Crystal	Symmetry	Case	measured	Theory	Remark	Result
Sr5Cu2O8	I4/mmm	neutral O vacancy, 45-atom cell	-	PBE0	doubtful: a hybrid seldom loses a moment, so this one has probably kept a false state from its start	calculated largest gap near E_F 1.758 eV; calculated E_LUMO − E_HOMO 1.758 eV; M_tot per cell 0.000 Bohr magnetons; maximum spin magnetic moment on a single atom 0.665 Bohr magnetons
monoclinic InCdLiSe3	No. 8	-	-	DFT-HSE06	-	calculated largest gap near E_F 2.007 eV; calculated E_LUMO − E_HOMO 2.007 eV
tetragonal Cu2SrO2	No. 141	Nb substituting for Sr, 1 in 6	undoped Cu2SrO2 (I41/amd): band gap 3.3 eV (298 K)	N12	doubtful	calculated largest gap near E_F 0.253 eV
perovskite yttrium scandate	-	Au substituting for Sc, 1 in 8	YScO3 (phase not stated): band gap 5.8 eV (film, co-sputtered on Ge)	DFT-r2SCAN	-	calculated largest gap near E_F 2.176 eV; calculated E_LUMO − E_HOMO 0.586 eV